Computed values

Compound & Symmetry & System & Method & Remark & Result \\
\hline
YPtGe2 & Immm & r2SCAN structure, axes a < b < c & r²SCAN+SOC & - & ballistic-limit conductance per cross-sectional area, current crossing the (111) plane 0.306 ×10¹⁵ S/m² \\
ReCoB & Pnma & - & DFT-r2SCAN & not checked against measurements; the lattice has imaginary phonons at 295 K in one or more functionals & ballistic-limit conductance per cross-sectional area, current crossing the (111) plane 0.651 ×10¹⁵ S/m²; direction-averaged specific Sharvin conductance 0.554 ×10¹⁵ S/m² \\
Mg3Pt & P63cm & r2SCAN structure & LAK & - & ballistic-limit conductance per cross-sectional area, current crossing the (0001) plane 0.524 ×10¹⁵ S/m²; ballistic-limit conductance per cross-sectional area, current crossing the (10-10) plane 0.494 ×10¹⁵ S/m²; ballistic-limit conductance per cross-sectional area, current crossing the (11-20) plane 0.505 ×10¹⁵ S/m²; ballistic-limit conductance per cross-sectional area, current crossing the (10-11) plane 0.535 ×10¹⁵ S/m² \\
La5Cu4As4O4Cl2 & I4/mmm & r2SCAN structure & r²SCAN+SOC & - & ballistic-limit conductance per cross-sectional area, current crossing the (001) plane 0.000458 ×10¹⁵ S/m²; ballistic-limit conductance per cross-sectional area, current crossing the (100) plane 0.173 ×10¹⁵ S/m²; ballistic-limit conductance per cross-sectional area, current crossing the (110) plane 0.152 ×10¹⁵ S/m²; ballistic-limit conductance per cross-sectional area, current crossing the (101) plane 0.173 ×10¹⁵ S/m²; ballistic-limit conductance per cross-sectional area, current crossing the (111) plane 0.152 ×10¹⁵ S/m² \\
Mg2Pd & Fd-3m & r2SCAN structure & r²SCAN+SOC & - & ballistic-limit conductance per cross-sectional area, current crossing the (001) plane 0.440 ×10¹⁵ S/m²; ballistic-limit conductance per cross-sectional area, current crossing the (110) plane 0.446 ×10¹⁵ S/m²; ballistic-limit conductance per cross-sectional area, current crossing the (111) plane 0.437 ×10¹⁵ S/m² \\